Calculated properties

We ran DFT-r2SCAN on LaMn4Th3N8 (P4/mmm, no. 123) and found that its theoretical density is 9.19 g/cm^3, its energy above the lowest-energy combination of other phases is -21 meV per atom, its E_coh per atom is 5.93 eV/atom and its electronic density of states at the Fermi level N(E_F) is 0.13 per eV per atom.